Compound	Space group	Theory	Total magnetic moment per atom [μ_B/atom]
zinc manganese sulfide ZnMn5S8	F-43m, no. 216	r2SCAN	0.8
manganese iron nitride Mn8Fe3N8	C2/m, no. 12	r2SCAN	0.0
ordered Ba0.375Sr0.125Ca0.5	Pmn21, no. 31	r2SCAN	0.0
magnesium manganese phosphide MgMnP	Pnma, no. 62	r2SCAN	0.0
Cr5Ir intermetallic	Cmmm, no. 65	r2SCAN	0.5
rubidium cobalt sulfide Rb2CoS2	Ibam, no. 72	r2SCAN+rVV10	0.0
Yb2GaPO6	I4/m, no. 87	r2SCAN	0.0
FeCuZn4 intermetallic	C2/m, no. 12	r2SCAN	0.0
barium zinc platinum oxide Ba2ZnPtO6	Fm-3m, no. 225	r2SCAN	0.2
Sc4CoAg intermetallic	F-43m, no. 216	r2SCAN	0.0
Mn4Sb3Te	P-6m2, no. 187	r2SCAN	0.0
sodium protactinium neptunium telluride Na3Pa2NpTe6	C2/m, no. 12	r2SCAN+rVV10	0.0
strontium osmium oxide Sr7Os4O19	C2/m, no. 12	r2SCAN	0.0
Ti5MoGa3	P63/mcm	r2SCAN	0.1
cesium thallium niobium bromide CsTlNbBr6	C2/c, no. 15	r2SCAN+rVV10	0.1
Sc3Sn intermetallic	I4/mmm, no. 139	r2SCAN	0.2
zinc manganese chloride ZnMn5Cl12	C2/m, no. 12	r2SCAN+U+rVV10	0.3
Ba3La7Cr7Ti3O30	P1, no. 1	r2SCAN+U	0.1
lithium osmium oxide Li2OsO4	P-1, no. 2	r2SCAN	0.0
AcCoGeH	P4/nmm, no. 129	r2SCAN	0.0
V5Ni4Pt intermetallic	P4/mmm, no. 123	r2SCAN	0.0
Ce2Ti2O7	Fd-3m	r2SCAN+U	0.2
Ti5VMn6 intermetallic	Immm, no. 71	r2SCAN	0.4
Co2MnFe3(PO4)6	R3	r2SCAN+U	0.1
Rb2MnSc2Te6	C2/m	r2SCAN+rVV10	0.3
manganese iron germanide Mn2FeGe	P4/mmm, no. 123	r2SCAN	0.0
radium niobium fluoride RaNbF6	C2/m, no. 12	r2SCAN	0.1
MgHfNiPt intermetallic	F-43m, no. 216	r2SCAN	0.0
ScCo6Al5 intermetallic	Cmmm, no. 65	r2SCAN	0.0
LiNpClF4	C2/m, no. 12	r2SCAN	0.4
ytterbium mercury oxide Yb2HgO4	C2/m, no. 12	r2SCAN	0.0
barium silver fluoride BaAgF6	R-3m, no. 166	r2SCAN	0.1